Simulation summary

Compound, Symmetry, Theory, Result
HfFe6Al6, Immm, r2SCAN meta-GGA, Hf 5d orbital occupancy per atom 3.2; centre of gravity of the occupied Hf 5d states with respect to the Fermi energy -2.52 eV; Fe 3d orbital occupancy per atom 6.8; centre of gravity of the occupied Fe 3d states with respect to the Fermi energy -2.48 eV; Al 3p orbital occupancy per atom 2.4; centre of gravity of the occupied Al 3p states with respect to the Fermi energy -3.66 eV
Ni2CuGa, Pmmn, r2SCAN meta-GGA, Ni 3d orbital occupancy per atom 8.9; centre of gravity of the occupied Ni 3d states with respect to the Fermi energy -1.85 eV; Cu 3d orbital occupancy per atom 9.7; centre of gravity of the occupied Cu 3d states with respect to the Fermi energy -3.19 eV; Ga 4s orbital occupancy per atom 1.3; centre of gravity of the occupied Ga 4s states with respect to the Fermi energy -7.63 eV
MgCoIn4, I4/mcm, r2SCAN meta-GGA, Co 3d orbital occupancy per atom 7.9; centre of gravity of the occupied Co 3d states with respect to the Fermi energy -1.64 eV; In 5s orbital occupancy per atom 1.2; centre of gravity of the occupied In 5s states with respect to the Fermi energy -5.22 eV; In 5p orbital occupancy per atom 2.2; centre of gravity of the occupied In 5p states with respect to the Fermi energy -3.21 eV
WCo5, P-62m, r2SCAN meta-GGA, W 5d orbital occupancy per atom 5.1; centre of gravity of the occupied W 5d states with respect to the Fermi energy -3.39 eV; Co 3d orbital occupancy per atom 7.8; centre of gravity of the occupied Co 3d states with respect to the Fermi energy -2.45 eV
ZrPt2Au, I-4m2, r2SCAN meta-GGA, Zr 4d orbital occupancy per atom 3.0; centre of gravity of the occupied Zr 4d states with respect to the Fermi energy -3.68 eV; Pt 5d orbital occupancy per atom 9.0; centre of gravity of the occupied Pt 5d states with respect to the Fermi energy -3.61 eV; Au 5d orbital occupancy per atom 9.5; centre of gravity of the occupied Au 5d states with respect to the Fermi energy -5.43 eV
CaTi2WO8, C2/m, r2SCAN meta-GGA, Ti 3d orbital occupancy per atom 2.0; occupied Ti 3d band center relative to the valence band maximum -3.36 eV; W 5d orbital occupancy per atom 3.0; occupied W 5d band center relative to the valence band maximum -4.66 eV; O 2p orbital occupancy per atom 4.9; occupied O 2p band center relative to the valence band maximum -2.68 eV
Hf2Ir2Sn, P4/mbm, r2SCAN meta-GGA, Hf 5d orbital occupancy per atom 3.0; centre of gravity of the occupied Hf 5d states with respect to the Fermi energy -3.16 eV; Ir 5d orbital occupancy per atom 8.0; centre of gravity of the occupied Ir 5d states with respect to the Fermi energy -3.13 eV; Sn 5s orbital occupancy per atom 1.4; centre of gravity of the occupied Sn 5s states with respect to the Fermi energy -7.93 eV
La2Pt4InSn, P-3m1, r2SCAN meta-GGA, In 5s orbital occupancy per atom 1.2; centre of gravity of the occupied In 5s states with respect to the Fermi energy -6.30 eV; In 5p orbital occupancy per atom 2.0; centre of gravity of the occupied In 5p states with respect to the Fermi energy -3.47 eV; Sn 5s orbital occupancy per atom 1.4; centre of gravity of the occupied Sn 5s states with respect to the Fermi energy -8.14 eV